{"compound": "the aqueous cleavage of the Si-Sn bond of SiF3-SnH3 (a cluster model of SiGeSn) by HF2⁻", "system": "3 further explicit waters, etchant at 1 mol/L, associative path", "method": "ωB97M-V/C-PCM//B3LYP-D4", "remark": "this method missed its lab check; rough, as its top isn't a saddle", "effective activation Gibbs energy at 25 °C (maximum rise above the lowest preceding minimum, reactants included) [kJ/mol]": 30.0, "decadic logarithm of the Eyring–Polanyi rate per bond in s⁻¹ at 25 °C with etchant at 1 mol dm⁻³": 7.5}
{"compound": "the reaction Ru(tmm)(CO)3* + O* → Ru(CO)3* + CH2C(CH2)CH2O* on Ru(0001)", "system": "tmm: trimethylenemethane", "method": "RPBE//rev-vdW-DF2", "remark": "this method puts whole depositions too far uphill", "ΔrE for separately adsorbed species [eV]": 0.29}
{"compound": "RuAl", "space_group": "Pm-3m", "system": "under a constant hydrostatic pressure of 8 GPa, in tension along [100], other stresses relaxed, stress and strain counted from the hydrostatic state", "method": "r2SCAN", "effective elastic modulus of the slowest sound wave at tensile strain ε = 15% [GPa]": 59.6}
{"compound": "β-trisilicon tetranitride", "system": "C(N)-B(Si), charge +1, spin 1/2, on the N site with 3 Si at a mean 1.73 Å, about C1 symmetry, nucleus: Si with 4 N at 1.70 to 1.91 Å, 2.71 Å from the atom with the most spin", "method": "PBEsol on HSE06 geometries", "remark": "the isotropic part lacks core polarization", "A_iso(²⁹Si) [MHz]": -21.7, "b(²⁹Si) (A∥ = a + 2b) [MHz]": -2.21}
{"compound": "amorphous In-Ga-Zn oxide (In:Ga:Zn = 1:1:2)", "system": "Ga atom (bonded to 4 O; 2.42 Å from the defect) at interstitial H (charge +1; as a hydroxyl; nearest metals Zn at 2.3 Å, Ga at 2.4 Å, Ga at 2.7 Å, Zn at 2.9 Å and Zn at 3.1 Å)", "method": "HSE06 on r2SCAN geometries", "remark": "such values missed their lab check; a learned potential made the glass; includes a lasting rearrangement of the glass", "NQCC C_Q for Ga-71 [MHz]": 18.4}
{"compound": "carborundum", "space_group": "P6_3mc", "system": "Si vacancy at the C-core 90° basal Shockley partial, 4H polytype, Burgers vector 1/3⟨1-100⟩, line along ⟨11-20⟩, glide plane (0001), core structure: glide set, with the single-period reconstruction, one defect per 12.3 Å of line", "method": "r2SCAN", "remark": "this method missed its lab check in Si; may include the metastable core's own relaxation; a neighbour fills the vacancy at the core or in the bulk", "Eb to the dislocation (Eb > 0 attractive), EF at midgap, q_core = 0, q_bulk = +1 [eV]": 3.59, "Eb to the dislocation (q = +2, Eb > 0 attractive) [eV]": 3.02, "Eb to the dislocation (q = +1, Eb > 0 attractive) [eV]": 3.13, "Eb to the dislocation (q = 0, Eb > 0 attractive) [eV]": 4.02}
{"compound": "a-SiO2 slab with 4.1 surface OH per nm²", "system": "reaction [C2H3O2]* + Ru(acac)3 → acac* + [C2H3O2]Ru(acac)2 (Ru(acac)3 = tris(acetylacetonato)ruthenium) at a full inhibitor layer of acetic acid (bound by AcOH + OH* → C2H3O2* + H2O; 3.4 per nm²), 1.45 nm² cell, gas at 10 Pa", "method": "transition-state theory on optB88-vdW//r2SCAN+rVV10", "remark": "not checked against measurements; crowded by its periodic images; from a constrained structure, not a true saddle; one patch of a glass that a learned potential made; the slab has a lower form; with estimated vibrations", "lg(k/s⁻¹) for the reaction starting from the adsorbed state, 250 °C": -13.2}
{"compound": "gas-phase reaction Al(CH2CHCH2)(N(CH3)2)2 → AlH(CH2CHCH2)(N(CH3)2) + CH3NCH2", "method": "CCSD(T)//PBE0-D3(BJ)", "remark": "not checked against measurements", "ΔrH(298 K) [kJ/mol]": 165.9}